Calculated properties

Compound  Space group  Functional  Excess enthalpy over a mechanical mixture of Pm3̄m RhAl and Pm3̄m RuAl [meV per atom]
RuRhAl₂  P4/mmm, #123  optB86b-vdW  -42.48